First-principles data

Calculations on cyclo[C(C(CH)(CH₃))CHCHC(CH₃)CHCH](ads) + O(ads) → cyclo[C(C(CH)(CH₃))CHCHC(CH₂)CHCH](ads) + OH(ads) on Ru(101̄1) with harmonic transition-state theory on optB88-vdW//rev-vdW-DF2 (remark: the same calculation in rev-vdW-DF2 missed its lab check on barriers) yield a log10 of the forward rate constant in s⁻¹ (200 °C, per site at unit coverages) of 0.9, a log10 of the forward rate constant in s⁻¹ (300 °C, per site at unit coverages) of 2.9, a log10 of the forward rate constant in s⁻¹ (400 °C, per site at unit coverages) of 4.4 and a log10 of the backward rate constant in s⁻¹ (300 °C, per site at unit coverages) of 4.0. Calculations on the dissociation of adsorbed BHN(CH₃)₂ into adsorbed BN(CH₃)₂ and H on Mo(110) with harmonic transition-state theory on rev-vdW-DF2 (remark: this method missed its lab check on barriers) yield a log10 of the forward rate constant in s⁻¹ (200 °C) of 10.3, a log10 of the forward rate constant in s⁻¹ (300 °C) of 10.9, a log10 of the forward rate constant in s⁻¹ (400 °C) of 11.2 and a log10 of the backward rate constant in s⁻¹ (300 °C, per site at unit coverages) of 10.0.